We ran rSCAN on rhombohedral Ge<sub>2</sub>SiC (R-3m) (under an applied pressure of 2 GPa) and found that its density of electronic states g(E) within roughly 0.2 eV on either side of the Fermi level is 0.195 states/eV per atom.

When tetragonal Ca<sub>2</sub>TaCo<sub>4</sub>Si<sub>3</sub> (P-4m2) (fixed Ca<sub>2</sub>TaIr<sub>4</sub>Si<sub>3</sub> cell) is calculated with MS-B86bl, the density of electronic states g(E) within roughly 0.2 eV on either side of the Fermi level is 0.714 states/eV per atom.

When monoclinic PbHgSSe (P2/m) is calculated with OFR2, the density of electronic states g(E) within roughly 0.2 eV on either side of the Fermi level is 0.247 states/eV per atom.

When rhombohedral MnGeO<sub>3</sub> (R32) is calculated with DFT-LDA (remark: not the ground state), the density of electronic states g(E) within roughly 0.2 eV on either side of the Fermi level is 0.124 states/eV per atom, the spin polarization ratio near the Fermi energy is 91.81 % and the maximum local spin moment is 4.726 μB. Measurements on MnGeO3 (orthorhombic, Pbca) find an ordered moment of 4.27 μB (for Mn, 1.1 K, Mn II site).

We ran WC on monoclinic PtPd<sub>2</sub>NiGe<sub>4</sub> (Pm) and found that its density of electronic states g(E) within roughly 0.2 eV on either side of the Fermi level is 0.302 states/eV per atom.

We ran BEEF-vdW on trigonal Ti<sub>2</sub>Ni<sub>4</sub>ZnAl (P-3m1) (-1.2% strain applied along the [1-100] axis) and found that its density of electronic states g(E) within roughly 0.2 eV on either side of the Fermi level is 0.838 states/eV per atom, its strain-induced change in total energy is 1.030 meV/atom and its uniaxial normal stress (compression negative) is -1.914 GPa.

We ran DFT-LDA on trigonal Hf<sub>2</sub>Ni<sub>3</sub>CuAl<sub>2</sub> (P3m1) (under an applied pressure of 9 GPa) and found that its density of electronic states g(E) within roughly 0.2 eV on either side of the Fermi level is 0.449 states/eV per atom.

We ran DFT (r2SCAN) on orthorhombic HfTa<sub>4</sub>Mo (Amm2) and found that its density of electronic states g(E) within roughly 0.2 eV on either side of the Fermi level is 1.254 states/eV per atom.

When LaCoAs (I41md) is calculated with DFT-LDA, the density of electronic states g(E) within roughly 0.2 eV on either side of the Fermi level is 0.972 states/eV per atom.

We ran r2SCAN+SOC on tetragonal Ba<sub>2</sub>IrO<sub>4</sub> (I4/mmm) (ε<sub>biax</sub> = +1.6% in the (100) plane) and found that its density of electronic states g(E) within roughly 0.2 eV on either side of the Fermi level is 0.420 states/eV per atom.

When cubic YReNi<sub>4</sub> (F-43m) is calculated with DFT (r2SCAN), the density of electronic states g(E) within roughly 0.2 eV on either side of the Fermi level is 0.771 states/eV per atom, the spin polarization ratio near the Fermi energy is -67.98 % and the maximum local spin moment is 1.961 μB.

We ran DFT (PBEsol) on Hg3Cd2Te5 (R-3m) (on the lattice of Hg3Zn2Te5) (remark: doubtful: the k-mesh, or the interpolation on it, may be too coarse) and found that its density of electronic states g(E) within roughly 0.2 eV on either side of the Fermi level is 0.467 states/eV per atom.

When hexagonal Ru<sub>9</sub>Pt (P-6m2) (under an applied pressure of 2.5 GPa) is calculated with DFT (PBEsol), the density of electronic states g(E) within roughly 0.2 eV on either side of the Fermi level is 0.843 states/eV per atom.

We ran DFT (PBEsol) on HgSnAs (C2) and found that its density of electronic states g(E) within roughly 0.2 eV on either side of the Fermi level is 0.393 states/eV per atom.

We ran DFT (PBEsol) on monoclinic Cu<sub>2</sub>HgSiSeTe<sub>3</sub> (Cm) ((100)-plane biaxial strain: +3%, cell clamped out of plane) and found that its density of electronic states g(E) within roughly 0.2 eV on either side of the Fermi level is 0.039 states/eV per atom, its strain-induced change in total energy is 18.72 meV/atom and its average in-plane stress (tensile positive) is 3.656 GPa.

When tetragonal ZnNi<sub>3</sub> (I4/mmm) (fixed NbNi<sub>3</sub> cell) is calculated with DFT (r2SCAN), the density of electronic states g(E) within roughly 0.2 eV on either side of the Fermi level is 0.888 states/eV per atom, the Fermi-surface average of v<sub>F</sub> is 2.689 10⁵ m/s, the spin polarization ratio near the Fermi energy is -65.55 % and the maximum local spin moment is 0.783 μB.